Computed values

## the gas-phase dissociation AlF3(C2H4) → AlF3 + C2H4
r2SCAN-D4//ωB97X-D3(BJ) results
remark: not checked against measurements
bond dissociation energy at 0 K: 0.76 eV

## metal–ferroelectric–metal stack (P4mm KNbO3 (001) film, IrAl (001) electrodes with Ir termination, short-circuited), abrupt interfaces, CsCl-type IrAl strained to match a single-domain, KO-terminated film of 17 cation planes
spin-polarized r2SCAN+rVV10 on geometries relaxed without spin results
remark: the same calculation in r2SCAN+rVV10 missed its lab check; the electrode is strained by up to 6.1%; sensitive to the k-mesh; carriers spilled into the film in r2SCAN+rVV10, so barriers and fields reflect a pinned band edge, not the interface; includes any change in the interface's bonding
change in the electron barrier on polarization switching (pointing away from the electrode minus toward it): 0.80 eV

## Pca2₁ ZrO2 with 6.25% Ba on cation sites, compensated by vacancies on 3.12% of O sites, (001)-oriented film at +2% biaxial strain, single Zr30Ba2O62 special quasirandom structure
r2SCAN+rVV10 results
volume per cation site: 35.56 Å³
mean polar displacement of the anions from their fluorite sites: 0.261 Å
mean in-plane stress (positive if tensile): 6.7 GPa

## amorphous In-Ga-Zn oxide (In:Ga:Zn = 3:1:2), O atom (bonded to 2 In and 2 Zn; 2.69 Å from the defect) at an O vacancy holding one H (charge -1; as H on metal; the missing O was bonded to 3 In and 1 Zn; nearest metals Zn at 1.7 Å, In at 2.1 Å, In at 2.4 Å, In at 2.5 Å and In at 3.5 Å)
r²SCAN results
remark: not checked against measurements; a learned potential made the glass; it may ionize in a larger cell; metals trap two of the electrons, and in HSE06 such forms are almost never as stable as charge +1; without the cell's charged background, about 0.2 eV higher per unit of positive charge; with the core hole its sign may differ
initial-state O 1s binding-energy shift (relative to its element's mean in the defect-free film): 0.49 eV
initial-state O 1s binding-energy shift (relative to the same atom without the defect): 0.02 eV

## Se–Ir pair (neutral atoms, isolated), head-on impact, CM-frame energies, lowest electronic state obtained
scalar-relativistic r2SCAN results
remark: not checked against measurements; lacks spin-orbit coupling, which matters here
distance of closest approach (at 1 eV): 1.729 Å
distance of closest approach (at 3 eV): 1.675 Å
distance of closest approach (at 10 eV): 1.554 Å
distance of closest approach (at 30 eV): 1.383 Å
distance of closest approach (at 100 eV): 1.149 Å

## (111)-oriented silver with a clean surface, etch step NF3(g) → F (on 3 Ag) + NF2 (near the surface, with no covalent bond to it) (NF3 breaking its N-F bond), in-plane supercell area: 1.15 nm2
r2SCAN+rVV10 results
zero-point correction to the adsorption energy before reaction: 0.01 eV

## pristine TiN(100), reaction RuO4 → RuO3* + O* at a full inhibitor layer of isopropanol (bound by iPrOH → C3H7O* + ½ H2; 5.0 per nm²), A = 1.78 nm², P = 10 Pa
transition-state theory on r2SCAN+rVV10 results
remark: not checked against measurements; from a constrained structure, not a true saddle; its electronic state is in doubt; other bonds change too; with estimated vibrations
Arrhenius activation energy of the reaction from the adsorbed state (250 °C): 0.84 eV
log10 of the prefactor of the reaction from the adsorbed state in s⁻¹ (250 °C): 13.2
log10 of the rate constant of the reaction from the adsorbed state in s⁻¹ (250 °C): 5.1
log10 of the reverse rate constant in s⁻¹ (250 °C): 10.9
log10 of the forward rate per site in s⁻¹, ignoring the reverse reaction (250 °C): 4.2

## GaN, Si atom occupying a N lattice site, M_tot = 1 μ_B at q = 0, M_tot = 0 μ_B at q = -1
DD-r2SCAN results
mass-weighted displacement ΔQ between the charge states (0/-1): 1.49 amu^½ Å
largest displacement of an atom between the charge states (0/-1): 0.08 Å